Computed values

## AlGeMn$_4$ (Pmc2$_1$, #26), $\mathrm{Zn_{Al}}$ center, 1/4 substitution
r²SCAN results
remark: doubtful: the result may have an error that comes from the set-up or the analysis
mean distance from the doped site to its 12 nearest neighbours: 2.725 Å

## L12 Co$_3$Ti (Pm-3m, #221), $\mathrm{Re_{Co}}$ center, 16.7% Re doping
GGA-PBEsol results
mean distance from the doped site to its 12 nearest neighbours: 2.546 Å
change in volume per atom: 4.906 %

## SrCa2YPt (P2/m), W substituting for Sr, 1 in 6
GGA-PBEsol results
mean distance from the doped site to its 12 nearest neighbours: 3.529 Å
change in volume per atom: -7.231 %

## L12 Fe$_3$Ge, $\mathrm{Si_{Fe}}$ center, 1/24 substitution
GGA-PBEsol results
mean distance from the doped site to its 12 nearest neighbours: 2.524 Å
change in volume per atom: -1.086 %

## Ba$_3$CaO$_9$Ru$_2$ (P-3m1, #164), $\mathrm{Hf_{Ba}}$ center (site 1 of 2), 1/6 substitution
r²SCAN results
mean distance from the doped site to its 12 nearest neighbours: 2.674 Å
change in volume per atom: -1.972 %

## γ′-Ni3Al (Pm-3m), Pb substituting for Ni, 4.17% Pb
r²SCAN results
mean distance from the doped site to its 12 nearest neighbours: 2.639 Å
change in volume per atom: 3.735 %

## BaO$_3$Ti (C222$_1$, #20), $\mathrm{Mg_{Ba}}$ center (site 1 of 2), 1/6 substitution
r²SCAN results
remark: doubtful: the result may have an error that comes from the set-up or the analysis
mean distance from the doped site to its 12 nearest neighbours: 2.702 Å

## Mg2Ga (P63/mmc), Ca substituting for Mg, 1 in 36
r²SCAN results
mean distance from the doped site to its 12 nearest neighbours: 3.278 Å
change in volume per atom: 1.696 %